Y6CoBi2 (P-62m); revTPSS; average volume per atom: 27 A^3/atom